Computed values

Q: What does HSE06-D3(BJ)//r²SCAN+rVV10 give for the etch step (*NH)(*O)2SiF + HF(g) + NH3(g) → (*NH)(*O)SiF2 + *OH + NH3(g) (HF breaking the Si-O back bond, with NH3 as the proton's relay; NH in place of one of the site's O neighbours) on single-silanol-terminated (101) surface of α-cristobalite SiO<sub>2</sub> with a hydroxyl density of 4.9 nm⁻² (1.63 nm² cell) (remark: not checked against measurements)?
A: The overall reaction energy (isolated reactants to isolated products) is 0.27 eV, the E(separated products) − E(separated reactants) at the best site found is -0.28 eV and the ΔE (separated reactants → adsorbed products) is -0.28 eV.

Task: estimate the r²SCAN+rVV10 result for the reaction Si-Si + HF → Si-F + H-Si of one molecule with one Si-Si bond in amorphous SiOₓ with x = 1.75 (modelled as Si40O70) (at one 2.29 Å bond picked for a low transition state, with the attacked Si bonded to 3 O and 1 Si, and the leaving Si to 3 O and 1 Si at angles of 100°, 109° and 120° to the bond) (remark: this method missed its lab check on reaction energies; the glass is a bond-switching model).
Answer: reaction energy relative to the gas-phase molecule and the pristine glass (negative = exothermic) -1.21 eV

Q: What does HSE06-D3(BJ)//r²SCAN+rVV10 give for the reaction O-H* + SiMe3(NMe2) → O-SiMe3* + HNMe2 (SiMe3(NMe2) = (dimethylamino)trimethylsilane) on Cu<sub>2</sub>O(100) model of the Cu native oxide, with 5.6 bridging OH sites per nm² (1.43 nm² cell) (remark: not checked against measurements)?
A: The ΔE<sub>rxn</sub> (separated reactants → adsorbed products) is -1.92 eV, the overall reaction energy, separated reactants to separated products is -1.21 eV and the energy cost of desorbing the volatile by-product is 0.71 eV.

Q: What does optB88-vdW//rev-vdW-DF2 give for the reaction W(Cp)* + H* → W* + CpH* on W(110) (remark: this method puts whole depositions too far uphill)?
A: The reaction energy with each species adsorbed separately is 0.67 eV.